CCHC(CC)CHCHCC on the (0001) surface of ruthenium precovered with 9.8 oxygen atoms per nm² (simulation cell of 1.02 nm² in the surface plane) was studied in rev-vdW-DF2 (remark: the layer rearranges into a higher form than its reference, and a lower one may exist; an adsorbed state may be short-lived), where its Bader net charge Q_ads equals -1.20 e, its adsorption-induced work function shift Δφ equals -1.35 eV and its harmonic ν_max of the adsorbate equals 3086 cm⁻¹.

adsorbed Mn2(CO)10 on bare Cu(111) (undissociated, 0.67 molecules/nm²) was studied in r2SCAN+rVV10 (remark: at best metastable, as a reacted form is lower in r2SCAN+rVV10), where its sum of the net atomic Bader charges over the adsorbate equals -0.09 e and its ΔWF on adsorption equals -0.25 eV.